DFT results

LiTl3Ce2S6 in C2/m by r2SCAN+rVV10 -> cell volume per atom 25.7 Å3/atom
C12H8CuI2N2O4 in P21/c by r2SCAN+rVV10 -> mh at 3° to the (100) plane normal 12 m0, hole mass 3° off the c-axis 36 m0
Zr2Ni3PdIn2 in P-4m2 by r2SCAN -> formation enthalpy -0.50 eV atom⁻¹
Y3CoGa3Ge2 in P-62m by r2SCAN -> dNN(Co–Ga) 2.59 Å, dNN(Ga–Ge) 2.76 Å, dNN(Y–Co) 2.76 Å
Mg6CuIn in I4/mmm by r2SCAN -> main component Vzz of the EFG tensor at Cu 0.94 ×10²¹ V/m², ηQ(Cu) 0.00, unsigned quadrupole coupling constant (QCC) of Cu 4.98 MHz, max. NQR freq. (Cu) 2.49 MHz, main component Vzz of the EFG tensor at In -1.08 ×10²¹ V/m², ηQ(In) 0.00
GaCr5Se8 in F-43m by r2SCAN -> logarithmic volume derivative of the magnetic moment 0.36, hydrostatic bulk modulus 75.8 GPa
RbTlS5 in Cm by HSE06 -> computed smallest valence-to-conduction band separation at the same k-point 2.56 eV, computed band gap including spin-orbit coupling 2.14 eV, computed lowest direct bandgap including spin-orbit interaction 2.49 eV
Na2TlPaTe4 in P2/m by r2SCAN+rVV10 -> formation enthalpy -0.92 eV atom⁻¹
Y3ZnGe3 in C2/m by r2SCAN -> main component Vzz of the EFG tensor at Zn 1.68 ×10²¹ V/m², ηQ(Zn) 0.52, unsigned quadrupole coupling constant (QCC) of Zn 4.96 MHz, max. NQR freq. (Zn) 1.42 MHz
Ag3Br2F in Cmc21 by r2SCAN -> average Bader charge of Ag 0.58 e, average Bader charge of Br -0.49 e, average Bader charge of F -0.77 e
V3FeIr6 in P21/m by r2SCAN -> formation enthalpy -0.47 eV atom⁻¹
Ag6NiF12 in R-3 by r2SCAN+U -> mean Bader basin volume V_Bader of Ag 16.9 Å3, mean Bader basin volume V_Bader of Ni 8.4 Å3, mean Bader basin volume V_Bader of F 13.2 Å3
tristrontium tellurate (Sr3TeO6) in R-3 by r2SCAN -> energy above the hull (EAH) 20 meV/atom, cohesive energy Ec 5.01 eV atom⁻¹, density 5.39 g/cm³, energy of formation including the spin-orbit interaction -2.531 eV atom⁻¹
Sr4ScRh2O9 in P321 by HSE06 -> computed smallest valence-to-conduction band separation at the same k-point 1.66 eV
ScGa in Pm-3m by r2SCAN -> D(EF) 0.39 per eV per atom
La2AlP3 in C2/c by r2SCAN -> bulk modulus B0 71 GPa
Sc5As4P in I4/m by r2SCAN -> cell volume per atom 20.2 Å3/atom
Ti6IrAl in Amm2 by r2SCAN -> plasma energy 1.23 eV, rms electron group velocity at EF 1.40 ×10⁵ m/s, λ × ρ0 51.1 ×10⁻¹⁶ Ω m², lowest Drude plasma frequency 1.07 eV, largest principal value of ωp 1.44 eV, figure of merit ρλ along the optimal transport axis 39.1 ×10⁻¹⁶ Ω m²
HfTi2Zn3 in P-3m1 by r2SCAN -> unscreened Drude ħω_p 2.06 eV, lowest-energy plasmon 15.46 eV, −Re(ε)/Im(ε) at a wavelength of 633 nm 0.01, solar-weighted absorptance of an optically thick sample 45 %, luminous transmittance of a 10 nm thick film 23 %, width of the energy range where the principal components of Re ε differ in sign 0.00 eV
ScMgHfZr3 in P21/m by r2SCAN -> cell volume per atom 23.5 Å3/atom
Sr2CePuN4 in P2/m by r2SCAN -> hole mass along the a-axis 0.88 m0, b-axis hole mass mh,b 1.2 m0
C12H12N2O3 in P-1 by r2SCAN+rVV10 -> shear modulus 6.6 GPa, modulus of elasticity 17.5 GPa, Poisson coefficient 0.32, density 1.50 g/cm³, hydrostatic bulk modulus 14.0 GPa, universal elastic anisotropy index 2.2
K2SrGeO4 in I-4 by r2SCAN shifted to the HSE06 gap -> RI (long-wavelength limit) 1.64, electronic contribution to the dielectric constant 2.67, index of refraction at 589 nm 1.66, Δn (long-wavelength limit) 0.018, Δn at 589 nm 0.017, Abbe number 43
BaY2Ag3 in P4/mmm by r2SCAN -> reflectivity at 450 nm 40 %, reflectivity at 550 nm 35 %, reflectivity at 633 nm 35 %, reflectivity at 650 nm 42 %
ScIrGa in Pnma by r2SCAN -> color coordinate L* 77, a* (CIELAB colour) 1, CIELAB b* -1, chroma in the CIE L*a*b* colour space 1
CsNaV2O6 in C2/c by r2SCAN -> b-axis hole mass mh,b 8.1 m0, m* of holes at 10° from the a-axis 19 m0, hole effective mass at 10° from the c* axis 29 m0
Pd3Ag7 in C2/m by r2SCAN -> average Bader charge of Pd -0.20 e, average Bader charge of Ag 0.08 e
Ba3Sb2O6 in C2/m by r2SCAN -> occupation n_5p per Ba atom 5.9, centre of gravity of the occupied Ba 5p states with respect to the top of the valence band -13.28 eV, occupation n_5s per Sb atom 1.4, centre of gravity of the occupied Sb 5s states with respect to the top of the valence band -7.23 eV, occupation n_5p per Sb atom 1.6, centre of gravity of the occupied Sb 5p states with respect to the top of the valence band -4.60 eV
K2AgPbF6 in P21/c by HSE06 -> computed band gap Eg 0.00 eV
Ag2GaAlO4 in I-4 by r2SCAN -> average electron effective mass 0.31 m0
Hf4GaAl in P4/mcc by r2SCAN -> reflectance trough wavelength 580 nm, reflectance R(λ_dip) 42 %
Na2PoCl6 in Pnnm by r2SCAN+rVV10 -> occupation n_6p per Po atom 2.4, occupation n_3p per Cl atom 5.5, centre of gravity of the occupied Cl 3p states with respect to the top of the valence band -1.25 eV